DFT results

Rh0.125Cd0.875Se in P63mc, disordered solid solution; r2SCAN+rVV10; mixing energy 73.6 meV/atom; interaction parameter 1.346 eV per shared site; net spin moment 0.09 μB/atom; density 5.79 g/cm³; volume above Vegard's law 0.2 %
NdScSb in I4/mmm, (001) surface, ending in Nd over Sb; r2SCAN+rVV10; surface energy 0.91 J/m²